Simulation summary

RhNi<sub>3</sub>Pd<sub>2</sub> in #123
functional: r2SCAN
net magnetic moment: 0.72 μB/atom

RaVF<sub>6</sub> in #166
functional: revM06
net magnetic moment: 0.12 μB/atom

Co<sub>2</sub>Au<sub>2</sub>InSb in #187
functional: AM05
net magnetic moment: 0.15 μB/atom

TiMn<sub>2</sub>Fe<sub>5</sub> in #139, (001) biaxial strain, ε = -1.5%
functional: PBEsol
remark: doubtful: it relaxed to a cell whose proportions differ from the given one's by over 8%
net magnetic moment: 0.57 μB/atom

Co<sub>2</sub>Nb<sub>3</sub>Ge<sub>4</sub> in #12
functional: HSE06
net magnetic moment: 0.23 μB/atom

Ti2Hf2O7 in C2/m
functional: LDA (VWN)
net magnetic moment: 0.18 μB/atom

KOsOCl4 in C2/m
functional: MVS
remark: doubtful: the k-mesh, or the interpolation on it, may be too coarse
net magnetic moment: 0.14 μB/atom

V4CdO10 in Amm2, +0.75% uniaxial strain along [001]
functional: r2SCAN
net magnetic moment: 0.13 μB/atom